PET-OMat-S (machine-learned potential) predicts that Ba4Sr8MgIn3 (I4mm) has an incompressibility of 14 GPa.